First-principles data

1. reaction Ru(EtCp)(dmpd)* + O* → Ru(dmpd)* + cyclo[C(CH2CH3)(O)CHCHCHCH]* on Ru(0001), dmpd: 2,4-dimethylpentadienyl: r2SCAN+rVV10//rev-vdW-DF2 (remark: the same calculation in rev-vdW-DF2 missed its lab check; an adsorbed state has a lower form, perhaps behind a barrier; a lower path, on which other bonds change too, may exist; a lower minimum lies just before the saddle; only an estimate, as no saddle converged) transition-state energy relative to the separately adsorbed reactants 2.69 eV